Computed values

## Ru3Rh2Al5 [P2/m]
DFT-r2SCAN results
mean distance from the Rh site to its 14 nearest neighbours: 2.757 Å